Calculated properties

Q: What does r2SCAN on HSE06 geometries give for a nearest-neighbor Y_{Hf}–C_{O} pair in monoclinic HfO2 [P21/c] (charge 0, spin 1/2, on the O site with 3 Hf at a mean 2.08 Å, about C1 symmetry, nucleus: O with 3 Hf at 2.04 to 2.13 Å, 2.71 Å from the atom with the most spin) (remark: in a test radical the isotropic part was over 25% off the all-electron value)?
A: The isotropic ¹⁷O hyperfine constant A_iso is -11.8 MHz and the ¹⁷O dipolar hyperfine coupling T (A∥ = a_iso + 2T) is -4.63 MHz.